Computed values

At the r²SCAN level, a Ga atom (bonded to 4 O; 3.44 Å from the defect) at interstitial H (charge +1; as a hydroxyl; nearest metals Zn at 2.4 Å, Zn at 2.4 Å, Ga at 2.7 Å, In at 2.9 Å and Zn at 3.4 Å) in amorphous InGaZnO4 with a low mass density of 4.75 g cm⁻³ (remark: such values missed their lab check; a learned potential made the glass; the sign means little, as η is near 1) shows a quadrupole coupling C_Q of ⁷¹Ga of -10.5 MHz and a field-gradient asymmetry η of 0.90.

At the r²SCAN level, a Ga atom (with a share of the trapped electrons; neighbours O at 1.87, 1.87 and 1.88 Å; nearest metal Ga at 2.38 Å; 4.71 Å from the defect) at interstitial H (charge -1; as a hydroxyl; nearest metals Ga at 2.4 Å, Ga at 2.4 Å, Ga at 2.8 Å, Ga at 3.0 Å and Ga at 3.3 Å) in amorphous form of Ga2O3 (remark: such values missed their lab check; a learned potential made the glass; metals trap two of the electrons, and in HSE06 such forms are almost never as stable as charge +1; includes a lasting rearrangement of the glass) shows a quadrupole coupling C_Q of ⁷¹Ga of -23.1 MHz and a field-gradient asymmetry η of 0.47.

According to r²SCAN with semicore states, a Ga atom (bonded to 4 O at 1.81 to 1.92 Å) (the lower in coupling of 2 such) in amorphous In-Ga-Zn oxide (In:Ga:Zn = 1:3:2) (defect-free, quenched sample 5) (remark: such values missed their lab check; a learned potential made the glass) has a quadrupole coupling C_Q of ⁷¹Ga of 19.9 MHz.